Calculated properties

Formula  Symmetry  Theory  Remark  Orientationally averaged effective hole mass (harmonic average) [m0]
Y₂ScNa₃O₆  C2/m  DFT-r2SCAN  doubtful  1.127
In₄AlP₅  Imm2  DFT-r2SCAN  -  0.236
Cd₅SSe₃Te  Imm2  AM05  -  0.189
Ra2ScBiO6  Fm-3m  DFT-r2SCAN  doubtful  1.281